First-principles data

amorphous SiO2 with 4.1 F per nm², (cyclopentadienyl)tris(dimethylamido)hafnium adsorbed, 1.45 nm² cell, gas at 10 Pa by transition-state theory on ωB97M-V//r²SCAN+rVV10 (remark: not checked against measurements; one patch of a glass that a learned potential made; the slab has a lower form) → log10 of the equilibrium fractional coverage by the intact molecule, ignoring reactions (250 °C) -9.7
bare W(110), (cyclopentadienyl)tris(dimethylamido)hafnium adsorbed on a full inhibitor layer of benzotriazole (bound by benzotriazole → C6H5N3*; 2.0 per nm²), 1.48 nm² cell, gas at 10 Pa by transition-state theory on optB88-vdW//r²SCAN+rVV10 (remark: not checked against measurements; the adsorbed precursor has a lower state, perhaps behind a barrier; with estimated vibrations) → log10 of the equilibrium fractional coverage by the intact molecule, ignoring reactions (250 °C) -3.2
TiN(111), with a full layer of O in the places of the next N, and H on one O in three, HfCl4 adsorbed on a full inhibitor layer of trimethoxy(propyl)silane (bound by Si(nPr)(OMe)3 + H* → SiC5H13O2* + CH4O; 1.8 per nm²), 1.62 nm² cell, gas at 10 Pa by transition-state theory on r²SCAN+rVV10 (remark: not checked against measurements; with estimated vibrations) → log10 of the equilibrium fractional coverage by the intact molecule, ignoring reactions (250 °C) -7.5
NH2/NH-terminated amorphous Si3N4 (4.3 NH2/nm², 4.3 NH/nm²), (cyclopentadienyl)tris(dimethylamido)hafnium adsorbed on a full inhibitor layer of 2,2,6,6-tetramethyl-3,5-heptanedione (enol) (bound by Hthd + NH2* → C11H19O2* + NH3; 1.7 per nm²), less one molecule per cell,, supercell area 1.16 nm², p_gas = 10 Pa by transition-state theory on r²SCAN+rVV10 (remark: not checked against measurements; one patch of a glass that a learned potential made; the reference layer relaxed to a lower form; the slab has a lower form; with estimated vibrations) → log10 of the equilibrium fractional coverage by the intact molecule, ignoring reactions (250 °C) -7.1
clean Ru(0001), trichloro(cyclopentadienyl)hafnium adsorbed on a full inhibitor layer of bis(dimethylamino)dimethylsilane (bound by SiMe2(NMe2)2 → SiC6H17N2* + ½ H2; 1.9 per nm²), less one molecule per cell,, supercell area 1.57 nm², p_gas = 10 Pa by transition-state theory on rev-vdW-DF2//r²SCAN+rVV10 (remark: not checked against measurements; with estimated vibrations) → log10 of the equilibrium fractional coverage by the intact molecule, ignoring reactions (250 °C) 0.0
amorphous Al2O3 with 7.2×10¹⁴ OH/cm², Mo(CO)6 adsorbed on a full inhibitor layer of pyridine (bound by pyridine → pyridine*; 0.9 per nm²), supercell area 1.11 nm², p_gas = 10 Pa by transition-state theory on rev-vdW-DF2//r²SCAN+rVV10 (remark: not checked against measurements; one patch of a glass that a learned potential made; the slab has a lower form; with estimated vibrations) → log10 of the equilibrium fractional coverage by the intact molecule, ignoring reactions (250 °C) -6.6